Calculated properties

1. silanol-terminated SiO2 (α-cristobalite, (101) face) with 4.9 single ≡Si–OH sites per nm², surface O atom (bonded to Si, and to Al of the adsorbate; 0.3 Å below the adsorbate-free surface's top heavy atom) beside the adsorbed product of the step O-AlMe(OiPr)* + O3 → O-Al(OiPr)(CH2-OOOH)* (earlier: AlMe2(OiPr) monomer binds at O-H and loses Me as CH4), coverage 0.61 per nm²: r2SCAN+rVV10 (remark: the product may have lower forms) interatomic distance between bonded O and Si atoms 1.59 angstrom, substrate–adsorbate bond distance d(O–Al) 1.72 angstrom